Computed values

crystal & space group & case & functional & remark & energy of substitution [eV] \\
\hline
CdNa$_{2}$S$_{4}$Sn & I$\bar{4}$, no. 82 & calcium dopant on a sodium site (site 2 of 2), 1 out of 8 & GGA-PBEsol & - & -0.7 \\
AlFe$_{3}$ & Fm$\bar{3}$m, no. 225 & vanadium dopant on an iron site (next to 4 Al and 4 Fe), 1 out of 24 & TM & doubtful: it includes the strain energy of another functional's geometry & 0.2 \\